DFT results

Calculations on Bi1 Sb1 Ti2 Zr2 (I4mm) with GGA-PBEsol yield a c33 of 193.6 GPa, a c44 of 27.78 GPa, an isotropic Poisson ratio (VRH) of 0.340, a longitudinal acoustic velocity (polycrystalline average) of 4.646 km/s, an aggregate shear-wave velocity VS of 2.288 km/s and a Debye temperature from elastic constants of 279.1 K.